{"compound": "V_O near the a-Al2O3/a-InGa3Zn2O8 interface", "system": "4.9 Å into the a-InGa3Zn2O8 from interface 1", "method": "HISS", "remark": "one site in one model; a metastable level in HSE06; the glass itself may hold the carrier; the same calculation in HSE06 missed its lab check", "defect level (+1/0) above EV of a-InGa3Zn2O8 [eV]": 3.31}